DFT results

formula; space group; case; theory; remark; result
MoP; P-6m2; Si migration by the vacancy mechanism, on Mo's site, paired with a vacancy of Mo, rich limits set by the pure elements or spontaneous vacancies, ignoring other compounds; optB86b-vdW on r2SCAN geometries; "the same calculation in r2SCAN missed its lab check; a structure wasn't relaxed in its final electronic state; diffusion in real samples may be far faster"; "activation energy of diffusion with equilibrium vacancies (Mo-rich) 5.24 eV; activation energy of diffusion with equilibrium vacancies (P-rich) 3.87 eV"
Ru2Al3; I4/mmm; Cr migration by the vacancy mechanism, on Al's site, paired with a vacancy of Al, rich limits set by the pure elements or spontaneous vacancies, ignoring other compounds; PBEsol on r2SCAN geometries; "the same calculation in r2SCAN missed its lab check; an upper bound; diffusion in real samples may be far faster"; "activation energy of diffusion with equilibrium vacancies (Ru-rich) 2.63 eV; activation energy of diffusion with equilibrium vacancies (Al-rich) 3.75 eV"